Formula & Functional & Shortest bond from adsorbate Ti to surface N [Å] & Shortest bond from adsorbate Ti to surface Ti [Å] & Shortest bond from adsorbate C to surface Ti [Å] & Longest Ti-C bond length within the adsorbate [Å] & Longest C-H bond length within the adsorbate [Å] & Ti-H bond length within the adsorbate [Å] \\
\hline
Ti(CH$_{2}$)(CH$_{3}$) adsorbate on the N/Ti-terminated TiN(100) facet & rev-vdW-DF2 & 1.91 & 2.86 & 2.30 & 2.12 & 1.15 & 2.07 \\